Computed values

compound  space group  system  theory  DOS near E_F (about ±0.4 eV) [states/eV per atom]
SrYAl4  F-43m  neutral Al vacancy, 24-atom cell  MS1  0.510